According to DFT-r2SCAN, rutile MnO2 has a magnetic moment per atom of 0.00 μB/atom. According to r2SCANh, Pb2Ti3O8 [C2/m] has a magnetic moment per atom of 0.00 μB/atom. At the DFT-r2SCAN level, LiGdSn2 [Cmcm] shows a magnetic moment per atom of 0.00 μB/atom. At the DFT-r2SCAN level, MnIr2 [Cm] shows a magnetic moment per atom of 0.00 μB/atom.